First-principles data

AcAu3 (No. 225) by PET-OMat, harmonic (on a structure that the potential relaxed and DFT didn't) -> lowest optical phonon at Γ (negative if imaginary) by a learned potential 40 cm⁻¹, highest phonon at Γ without the LO shift by a learned potential 99 cm⁻¹, lowest phonon among the waves that double the cell (negative if imaginary) by a learned potential -32 cm⁻¹, most imaginary phonon (negative, or 0 if there is none) by a learned potential -32 cm⁻¹, top of the phonon spectrum by a learned potential 102 cm⁻¹